First-principles data

oxygen vacancy in amorphous InGaZnO$_4$ (cooling rate 270 K/ps), model 1 (168 atoms/cell)
functional: DD-PBE0
remark: a learned potential made the glass; not checked against measurements; corrected for the glass's own relaxation
transition level below conduction band (+2/0, between each charge's most stable site): 0.19 eV